| Formula | System | Method | Remark | Highest temperature of the ALD window (scanned from 50 to 400 °C) [°C] |
|---|---|---|---|---|
| two-step (AB) thermal ALD of Rh on single-crystal Rh(211), A = Rh(CH2CHCH2)3, B = O2 | doses: 10 Pa for 2 s then 100 Pa for 10 s, with 5 s purges | a mean-field microkinetic model on RPBE//rev-vdW-DF2 (worse than guessing on published processes) | this model missed its lab check; every site acts as a step edge in the model; the precursor already loosens a ligand as it lands; the model has no sink for the precursor's carbon, so any that stays limits growth; no sign that the precursor is stable; saturation is unsure, as dense layers rebuild the surface; near this end, the outcome rests on a by-product's vapour pressure, which is very unsure | 375 |
| thermal ALD of Ru on Ru(0001) from Ru(C6H6)(tmm), then H2O | doses: 10 Pa for 2 s then 100 Pa for 10 s, with 5 s purges, tmm: trimethylenemethane | a mean-field microkinetic model on rev-vdW-DF2 (worse than guessing on published processes) | this model missed its lab check; the model has no sink for the precursor's carbon, so any that stays limits growth; no sign that the precursor is stable; rests on which adsorbates are assumed to crowd each other; the precursor may go on decomposing, so the real window may end far lower; the film may be impure | 400 |